Formula & Space group & Case & Functional & Result \\
\hline
Au2Cu3InSn6 & P-3m1 & (10-10) surface, 3.7 Å film & HSE & theoretical Eg 0.00 eV \\
Ti2TaGe6 & C222 & (001) surface, 20.2 Å film & r²SCAN & work function 4.14 eV \\
NiYMg2 & Cmcm & - & HSE & theoretical Eg 0.00 eV \\
Ni3Sb2As2 & P21/c & (010) surface plane, 12.7 Å film & HSE & theoretical Eg 0.00 eV \\